Calculated properties

Formula & Symmetry & Theory & E$_f$ [eV/atom] \\
\hline
O4 Sc1 Ta1 & I4$_1$md & GGA-PBE & -3.18 \\
In1 Sc1 Se3 & P6$_3$/mmc & LDA & -1.01 \\